Calculated properties

PET-OMat-S (machine-learned potential) run on GeSi₃O₈ (P2/m) finished: atomic volume = 8.5 Å^3/atom
DFT-PBEsol run on Sr₃TiFe₂O₉ (P4/mmm), +1.6% [110] uniaxial strain finished: atomic volume = 11.3 Å^3/atom
HISS run on Ir2Co3PtAl2 (Pmmm), +0.5% biaxial strain in the (001) plane finished: density of electronic states g(E) within roughly 0.2 eV on either side of the Fermi level = 0.227 states/eV per atom, spin polarization P close to the Fermi level = -22.45 %, largest local magnetic moment (spin contribution) = 2.188 μ_B
DFT (r2SCAN) run on Zr₂MoAu (P4/mmm) finished: Debye temperature (elastic) = 249.9 K
r2SCAN-L run on Hf₂IrRhPd₂Ga₂ (P4̄m2) finished: density of electronic states g(E) within roughly 0.2 eV on either side of the Fermi level = 0.586 states/eV per atom
DFT (r2SCAN) run on Co₃Al₂B₂ (Cmmm) finished: density of electronic states g(E) within roughly 0.2 eV on either side of the Fermi level = 0.619 states/eV per atom, Hill shear modulus = 106.5 GPa, Hill Young's modulus EH = 272.7 GPa, Poisson's ratio (Voigt–Reuss–Hill average) = 0.280, aggregate compressional wave velocity VP = 7.468 km/s, transverse elastic wave velocity in the polycrystal = 4.128 km/s
PET-OMat-S (machine-learned potential) run on Sr4SbAsBr2 (I-4m2) finished: Hill shear modulus = 15.38 GPa, Hill Young's modulus EH = 37.93 GPa, second-order elastic constant C11 = 68.17 GPa, second-order elastic constant C12 = 15.45 GPa, second-order elastic constant C13 = 11.61 GPa, second-order elastic constant C33 = 24.92 GPa
DFT (r2SCAN) run on W₃Si₂ (P4/mbm), -2% isotropic strain within the (001) plane (remark: doubtful) finished: energy relative to the unstrained structure = 13.60 meV per atom
hybrid DFT (HSE06) run on Sc2AsSb (R-3m), -0.75% biaxial strain in the (10-10) plane finished: calculated band gap Eg = 0.00 eV
DFT (r2SCAN) run on cation-ordered rocksalt Li₃NbO₄ finished: Poisson's ratio (Voigt–Reuss–Hill average) = 0.243, aggregate compressional wave velocity VP = 6.918 km/s, transverse elastic wave velocity in the polycrystal = 4.028 km/s, Debye temperature (elastic) = 633.8 K
hybrid DFT (HSE06) run on PdAuSn₆ (R3̄) finished: calculated band gap Eg = 0.00 eV
DFT-PBEsol run on alpha-NbO₂, +1% isotropic strain within the (001) plane finished: wavenumber of the lowest-lying optical phonon at the Brillouin zone centre (negative if imaginary) = 70.22 cm^-1
SevenNet-0 (machine-learned potential) run on MnFeCo₂₀Cu₂ (Amm2) finished: Hill shear modulus = 58.57 GPa, Hill Young's modulus EH = 155.0 GPa, Poisson's ratio (Voigt–Reuss–Hill average) = 0.323, aggregate compressional wave velocity VP = 5.003 km/s, transverse elastic wave velocity in the polycrystal = 2.558 km/s, Debye temperature (elastic) = 384.2 K
MACE-MPA-0 (machine-learned potential) run on IrIn₂ (Fddd), -0.75% [100] uniaxial strain finished: atomic volume = 20.4 Å^3/atom
DFT-PBEsol run on Ca₃HgO (Pm3̄m) finished: density of electronic states g(E) within roughly 0.2 eV on either side of the Fermi level = 0.636 states/eV per atom, second-order elastic constant C44 = 43.98 GPa
r2SCAN+D3(BJ) run on C4H8N10O8 (P-1) (remark: doubtful) finished: electron effective mass = 4.40 m₀